Calculations on BiInMg$_{2}$ (space group #11) with r2SCAN+rVV10 yield an In 5s projected DOS at the Fermi level (states/eV per In atom) of 0.090, an In 5p projected DOS at the Fermi level (states/eV per In atom) of 0.35, a Bi 6s projected DOS at the Fermi level (states/eV per Bi atom) of 0.026 and a Bi 6p projected DOS at the Fermi level (states/eV per Bi atom) of 0.34.